Simulation summary

Zn5Hg3S8 (space group P3m1); PET-OMat-S (machine-learned potential); formation enthalpy: -0.52 eV per atom
SnPb₂GeP₄ (space group No. 82); DFT-LDA; formation enthalpy: 0.15 eV per atom
CdAu₂GeTe₄ (space group No. 82); r2SCAN meta-GGA; formation enthalpy: -0.15 eV per atom
MgCsH₂F (space group No. 123); GGA-PBEsol; formation enthalpy: -1.22 eV per atom
ZrSnO4 (space group I41/a); GGA-PBEsol; formation enthalpy: -2.56 eV per atom
Sc₆O (space group No. 162); TPSS; formation enthalpy: -0.87 eV per atom
Tl₃OI (space group No. 221); N12; formation enthalpy: -0.37 eV per atom
Ti₂LaCaO₆ (space group No. 155); GGA-PBEsol; formation enthalpy: -3.31 eV per atom
HfSc3Ga4Sb4 (space group I4mm); rSCAN (remark: doubtful: it includes the strain energy of another functional's geometry); formation enthalpy: -0.52 eV per atom
LuCuGe (space group P63mc); HSE06 hybrid DFT; formation enthalpy: -0.73 eV per atom
Y₄As₃Sb (space group No. 65); HSE06 hybrid DFT; formation enthalpy: -1.69 eV per atom
TaAu (space group P4/nmm), 2 + 2 superlattice; GGA-PBEsol; formation enthalpy: -0.10 eV per atom
BeCs₄As₂ (space group No. 166); MACE-MPA-0 (machine-learned potential); formation enthalpy: -0.38 eV per atom
Zr2VTa (space group R-3m); optB86b-vdW (remark: not the ground state; doubtful: it includes the strain energy of another functional's geometry); formation enthalpy: 0.22 eV per atom
Sr₄Te₃S (space group No. 221); PET-OMat-S+D3(BJ) (machine-learned potential); formation enthalpy: -1.84 eV per atom
ScLaO₂ (space group No. 166); GGA-PBEsol; formation enthalpy: -2.89 eV per atom
D019 SnTi₃ (space group No. 194); MACE-MPA-0 (machine-learned potential); formation enthalpy: -0.31 eV per atom
Pd₂Mo (space group No. 139); r2SCAN meta-GGA; formation enthalpy: 0.08 eV per atom
Ag6Al (space group C2/m); HSE06 hybrid DFT; formation enthalpy: -0.03 eV per atom
Zn₅Ni₄Ir (space group No. 123); MACE-MPA-0 (machine-learned potential); formation enthalpy: -0.23 eV per atom
Sn₂YZn (space group No. 123); GGA-PBEsol; formation enthalpy: -0.48 eV per atom
AlCdZnNaSe₃S (space group No. 1); HSE06 hybrid DFT; formation enthalpy: -1.01 eV per atom
RhAg₂O₂F (space group No. 164); r2SCAN meta-GGA; formation enthalpy: -0.78 eV per atom
Al₅N₃As₂ (space group No. 160); rev-vdW-DF2 (remark: doubtful: it includes the strain energy of another functional's geometry); formation enthalpy: -0.78 eV per atom
GdY5Ag4Al2 (space group I4/mmm); r2SCAN meta-GGA; formation enthalpy: -0.38 eV per atom
SnCa₆S₈ (space group No. 225); PET-OMat-S (machine-learned potential); formation enthalpy: -1.80 eV per atom
Lu₂TeS (space group No. 166); SevenNet-l3i5 (machine-learned potential); formation enthalpy: -1.54 eV per atom
Ag₃PSe₄ (space group No. 215); TPSS; formation enthalpy: 0.01 eV per atom
Al₃Co₂Sr (space group No. 191); HSE06 hybrid DFT; formation enthalpy: -0.04 eV per atom
Ga₂AlLi₃O₆ (space group No. 162); MS-PBEl; formation enthalpy: -2.12 eV per atom
AuScMg₂ (space group No. 216); MACE-MPA-0 (machine-learned potential); formation enthalpy: -0.41 eV per atom
Cu₄CaP₂ (space group No. 166); MS-B86bl (remark: doubtful: it includes the strain energy of another functional's geometry); formation enthalpy: -0.39 eV per atom